Calculated properties

NbAs [I41md], (110) surface, 7.3 Å film by PBE (remark: doubtful: it includes the strain energy of another functional's geometry) => surface energy 1.86 J/m2
ordered Sc0.5Al0.5N [R3m], (11-20) facet, 8.2 Å film by rSCAN (remark: doubtful: it includes the strain energy of another functional's geometry) => surface energy 1.56 J/m2
ordered AlIn0.5Ga0.5O3 [P-3m1], (10-10) facet, 10.9 Å film by revPBE (remark: doubtful: it includes the strain energy of another functional's geometry) => surface energy 0.89 J/m2
ferrous metasilicate [C2/c], (001) facet, 7.5 Å film by PBE => surface energy 1.26 J/m2
TiNbGa2 [Pmmm], (110) facet, 9.1 Å film by rev-vdW-DF2 => surface energy 1.73 J/m2
hcp ruthenium [P63/mmc], (10-10) facet, 14.0 Å film by PBEsol => surface energy 3.48 J/m2
SrPtAs [P63/mmc], (11-20) facet, 6.4 Å film by LDA (remark: doubtful: it includes the strain energy of another functional's geometry) => surface energy 1.16 J/m2
Ni3CuSn2 [P-6m2], (11-20) surface, 8.6 Å film by r2SCAN (remark: doubtful: it includes the strain energy of another functional's geometry) => surface energy 0.97 J/m2
Mn2CdSi [P4/mmm], (110) facet, 5.8 Å film by PBEsol => surface energy 1.60 J/m2
S phase (MgCuAl2), (010) facet, 9.2 Å film by PBEsol => surface energy 1.15 J/m2
monoclinic InGaO3 [C2/m], (100) facet, 12.7 Å film by PET-MAD-S 1.6 (machine-learned potential) => surface energy 0.57 J/m2
CuPt-ordered In0.5Ga0.5P [R3m], (11-20) facet, 6.0 Å film by MACE-MPA-0 (machine-learned potential) => surface energy 0.59 J/m2
alumina [Pnnm], (010) facet, 9.7 Å film by PBE => surface energy 1.57 J/m2; vs measured: Al2O3 (phase not stated): mean surface energy 0.905 J/m² (polycrystal)
bcc tungsten, (111) facet, 14.6 Å film by MACE-MPA-0 (machine-learned potential) => surface energy 4.00 J/m2; vs measured: W (Im-3m): mean surface energy 2.9 J/m²
face-centered cubic platinum, (001) facet, 11.9 Å film by PET-OMAD-S (machine-learned potential) => surface energy 2.06 J/m2; vs measured: Pt (Fm-3m): mean surface energy 2.28 J/m² (at the melting point)
Ni3Ga4 [C2/m], (001) surface, 13.9 Å film by PET-OMat-S (machine-learned potential) => surface energy 1.07 J/m2